Computed values

compound & symmetry & system & method & result \\
\hline
AgRh$_{2}$F$_{12}$ & P$\bar{1}$, #2 & - & DFT-HSE06 & calculated E$_{g}$ 1.67 eV \\
Zr$_{5}$Ge$_{2}$ & C2/c, #15 & - & DFT-r2SCAN & Zr 4d partial density of states at the Fermi level per eV per Zr atom 0.89; Ge 4s partial density of states at the Fermi level per eV per Ge atom 0.014; Ge 4p partial density of states at the Fermi level per eV per Ge atom 0.13 \\
LiCuSn$_{2}$Cl$_{6}$ & R3, #146 & - & r2SCAN+rVV10 & nearest-neighbour bond length d(Cu–Cl) 2.24 Å; nearest-neighbour bond length d(Li–Cl) 2.44 Å; nearest-neighbour bond length d(Sn–Cl) 2.62 Å \\
Y8GaGe3Se4 & R-3m & - & r2SCAN+rVV10 & L* value 65; CIE a* 1; colour coordinate b* 2; chroma C* 2 \\
La$_{3}$NTeSe & P2$_{1}$/m, #11 & - & r2SCAN+rVV10 & elastic constant C$_{11}$ 79.1 GPa; elastic constant C$_{12}$ 51.6 GPa; elastic constant C$_{13}$ 19.8 GPa; elastic constant C$_{22}$ 105 GPa; elastic constant C$_{23}$ 19.9 GPa; elastic constant C$_{33}$ 77.8 GPa \\
SrEuAu2Sb2 & P-3m1 & 151Eu Mössbauer spectrum & r2SCAN+rVV10 & δ$_{IS}$ (Eu, rel. to EuF$_{3}$) -11.6 mm/s; quadrupole coupling eQV_zz at the Eu site 1.04 mm/s; electric field gradient V$_{zz}$ at Eu 0.83 ×10²¹ V/m²; asymmetry parameter of the electric field gradient at Eu 0.00 \\
In$_{2}$GaSe$_{4}$ & I$\bar{4}$2m, #121 & - & r2SCAN+rVV10 & In 5s electron count per atom (filled states) 1.2; In 5s-band center vs. E$_{F}$ (occupied states) -6.17 eV; In 5p electron count per atom (filled states) 1.5; Ga 4s electron count per atom (filled states) 1.0; Ga 4s-band center vs. E$_{F}$ (occupied states) -8.81 eV; Ga 4p electron count per atom (filled states) 1.7 \\
Sr$_{3}$MgGa$_{3}$ & Cmcm, #63 & - & DFT-r2SCAN & Ga 4s electron count per atom (filled states) 1.5; Ga 4s-band center vs. E$_{F}$ (occupied states) -5.88 eV; Ga 4p electron count per atom (filled states) 3.0; Ga 4p-band center vs. E$_{F}$ (occupied states) -1.52 eV \\
BaAgF$_{4}$ & Cmcm, #63 & - & DFT-r2SCAN & avg. Bader charge (Ag) 1.20 e; avg. Bader charge (Ba) 1.76 e; avg. Bader charge (F) -0.74 e \\
Pt$_{7}$BiSb$_{2}$ & I4/mmm, #139 & - & DFT-r2SCAN & density of states at the Fermi energy 0.28 per eV per atom \\
Ni$_{2}$GaSbO$_{6}$ & R3, #146 & - & r2SCAN+U & electron density-of-states effective mass 0.32 mₑ; conduction band effective density of states N$_{c}$ at 300 K 4.5e+18 cm⁻³; CB1–CB2 separation within the CBM spin channel 2.08 eV; separation between E$_{c}$↑ and E$_{c}$↓ 0.00 eV; valence-band hole effective mass 6.7 mₑ; m$_{h}$* (DOS) 13 mₑ \\
PtTe2Br & C2/m & - & r2SCAN+rVV10 & optical absorption per unit volume of a small spherical particle in water between 400 and 700 nm 11 μm²/μm³; optical absorption per unit volume of a small spherical particle in water between 700 and 1350 nm 6.4 μm²/μm³ \\
SrRh$_{2}$Ge$_{2}$ & I4/mmm, #139 & - & DFT-r2SCAN & average volume per atom 19.1 A^3/atom \\
MnCu$_{3}$ & Pmmn, #59 & - & DFT-r2SCAN & d(log moment)/d(log volume) 0.31; hydrostatic bulk modulus 138 GPa \\
C12H10Li2N4O10 & P21/m & - & r2SCAN+rVV10 & band gap pressure coefficient -39.2 meV/GPa; calculated band gap volume deformation potential 1.00 eV; calculated hydrostatic deformation potential of the lowest direct gap (dE/d ln V) 0.91 eV; hydrostatic bulk modulus 25.6 GPa \\
Ba$_{2}$Eu$_{2}$BiAsO & I4mm, #107 & - & r2SCAN+rVV10 & As 4p partial density of states at the Fermi level per eV per As atom 0.006; O 2p partial density of states at the Fermi level per eV per O atom 0.012 \\